amorphous SiO2 with 4.1 OH per nm², carrying the product of O-H* + Mo(C6H6)2 → O-Mo(C6H6)(C6H6·H)*, reaction Mo(C6H6)(C6H6·H)* + H2 → MoH(C6H6)* + C6H6·H2, 1.45 nm² cell by r²SCAN+rVV10 (remark: one patch of a glass that a learned potential made; the precursor's own reaction is doubtful; the slab has a lower form) => length of the new Mo-H bond in the product 1.69 Å